When BaAu4Sb (F-43m) is calculated with HSE06, the cell volume per atom is 22.7 Å³/atom.